DFT results

Calculations on Vac_N^0 in Hf3GaN [Cmcm] with r²SCAN yield a vacancy-induced change in total magnetic moment of 0.00 Bohr magnetons.
With HSE, we obtain for Cu3W2O8 [P-1] a calculated minimum direct band gap of 1.64 eV.